| Crystal | Symmetry | Theory | Remark | Result |
|---|---|---|---|---|
| CuHf₄Ge | I422, tetragonal | r2SCAN meta-GGA | - | mean spins with what they induce (Hf) 0.13 μB; mean spins with what they induce (Cu) 0.06 μB |
| CoNb | Cmcm, orthorhombic | r2SCAN meta-GGA | With all its spins parallel, the crystal lies 30 meV per spin above this order in r2SCAN, which is far less than in the model. So its spins don't follow the model, and none of these values can be relied on | mean spins with what they induce (Co) 0.59 μB |
| VYRbBr₆ | P3̄1c, trigonal | r²SCAN+U+rVV10 | - | mean spins with what they induce (V) 3 μB |
| FeCoMg₁₄O₁₆ | P4/mmm, tetragonal | r2SCAN meta-GGA | - | mean spins with what they induce (Co) 2.94 μB; mean spins with what they induce (Fe) 3.94 μB |
| InTi₂Sc | Ama2, orthorhombic | r2SCAN meta-GGA | - | mean spins with what they induce (Sc) 0.55 μB |
| MnBa₂O₄ | Pna2₁, orthorhombic | r²SCAN+U | - | mean spins with what they induce (Mn) 3 μB |
| Ta₂EuRa₃O₉ | P3̄m1, trigonal | r²SCAN+U | - | mean spins with what they induce (Eu) 6.99 μB |
| Al₅Fe | Pmma, orthorhombic | r2SCAN meta-GGA | - | mean spins with what they induce (Fe) 0.68 μB |